Cs2B4O7 [#43] / r2SCAN+rVV10 / volume: 15.0 Å³/atom